Computed values

| Crystal | Functional | Remark | Result |
|---|---|---|---|
| AgAlO2(10-10) with a MgO(100) overlayer | r2SCAN+rVV10 | - | interfacial work of separation 0.776 J/m²; shortest interfacial contact distance 2.19 Å; interface dipole Δ -0.126 eV |
| Nb3Au(111) with an Os(0001) overlayer | r2SCAN+rVV10 | - | interfacial work of separation 5.12 J/m²; shortest interfacial contact distance 2.53 Å; work function difference (Os minus Nb3Au) 1.42 eV |
| Sr4As2O(001) with a NaH(100) overlayer, fit 2 | r2SCAN+rVV10 | - | interfacial work of separation 0.433 J/m²; shortest interfacial contact distance 2.49 Å; interface dipole Δ -0.816 eV |
| InN(10-10) with a KMgF3(100) overlayer | r2SCAN+rVV10 | - | interfacial work of separation 0.829 J/m²; shortest interfacial contact distance 2.22 Å; interface dipole Δ -0.698 eV |
| MgWO4(010) with a Pt(111) overlayer | r2SCAN+rVV10 | this method failed a lab check: work of separation | interfacial work of separation 0.734 J/m² |
| Fm-3m BaO(100) on Aem2 Bi2TeO5(100) | r2SCAN+rVV10 | - | interfacial work of separation 0.938 J/m²; shortest interfacial contact distance 2.27 Å; interface dipole Δ -1.72 eV |
| Ag3PS4(100) with a Cr(100) overlayer | r2SCAN+rVV10 | this method failed a lab check: work of separation | interfacial work of separation 2.46 J/m² |
| CuBS2(101) with a LiOH(001) overlayer | r2SCAN+rVV10 | - | interfacial work of separation 0.414 J/m²; shortest interfacial contact distance 2.03 Å; interface dipole Δ -1.67 eV |
| tetragonal PbTiO3(100) with a RbF(100) overlayer, fit 2 | r2SCAN+rVV10 | - | interfacial work of separation 1.42 J/m²; shortest interfacial contact distance 2.03 Å; interface dipole Δ -2.64 eV |
| PbS(100) with a ScF3(100) overlayer | r2SCAN+rVV10 | - | interfacial work of separation 0.347 J/m²; shortest interfacial contact distance 2.52 Å; interface dipole Δ 1.93 eV |
| CuInS2(101) with a hexagonal BN(0001) overlayer | r2SCAN+rVV10 | - | interfacial work of separation 0.242 J/m²; shortest interfacial contact distance 3.03 Å; interface dipole Δ -0.230 eV |
| hexagonal GaN(10-10) with a CaSO4(001) overlayer | r2SCAN+rVV10 | - | interfacial work of separation 0.566 J/m²; shortest interfacial contact distance 2.03 Å; interface dipole Δ -0.320 eV |
| Pnma YAlO3(001) on R-3c LaAlO3(11-20) | r2SCAN+rVV10 | - | interfacial work of separation 3.91 J/m²; shortest interfacial contact distance 1.87 Å; interface dipole Δ 0.0225 eV |
| SrCN2(01-12) with a ZnO(11-20) overlayer | r2SCAN+rVV10 | - | interfacial work of separation 0.899 J/m²; shortest interfacial contact distance 2.09 Å; interface dipole Δ 1.26 eV |
| P4/nmm PbClF(001) on Fm-3m SrF2(111) | r2SCAN+rVV10 | - | interfacial work of separation 0.266 J/m²; shortest interfacial contact distance 2.60 Å; interface dipole Δ 0.686 eV |
| PbSb2O6(11-20) with a FeSn2(110) overlayer | r2SCAN+rVV10 | this method failed a lab check: work of separation | interfacial work of separation 1.91 J/m² |
| I4/mmm Sr3Ti2O7(001) on I-42m Cu2HgSiTe4(001) | r2SCAN+rVV10 | - | interfacial work of separation 0.663 J/m²; shortest interfacial contact distance 1.92 Å; interface dipole Δ -2.00 eV |
| LiF(100) with a SrHfO3(010) overlayer | r2SCAN+rVV10 | - | interfacial work of separation 1.21 J/m²; shortest interfacial contact distance 2.01 Å; interface dipole Δ 0.721 eV |
| Sr2TiO4(110) with a rhombohedral Al2O3(01-12) overlayer | r2SCAN+rVV10 | - | interfacial work of separation 1.63 J/m²; shortest interfacial contact distance 1.81 Å; interface dipole Δ 1.03 eV |
| NaBr(100) with a LiI(100) overlayer | r2SCAN+rVV10 | - | interfacial work of separation 0.414 J/m²; shortest interfacial contact distance 2.85 Å; interface dipole Δ 0.540 eV |
| BaCeO3(001) with a ZnTe(110) overlayer | r2SCAN+rVV10 | - | interfacial work of separation 1.09 J/m²; shortest interfacial contact distance 1.93 Å; interface dipole Δ 1.59 eV |
| Fm-3m CeO2(110) on Pnma GeSe(001) | r2SCAN+rVV10 | - | interfacial work of separation 0.701 J/m²; shortest interfacial contact distance 1.74 Å; interface dipole Δ -0.172 eV |
| ZrSe2(0001) with a ZnO(0001)A overlayer | r2SCAN+rVV10 | - | interfacial work of separation 1.25 J/m²; shortest interfacial contact distance 1.83 Å; interface dipole Δ -0.542 eV |
| Ge(111) with a LaOF(101) overlayer | r2SCAN+rVV10 | - | interfacial work of separation 1.21 J/m²; shortest interfacial contact distance 1.85 Å; interface dipole Δ -1.32 eV |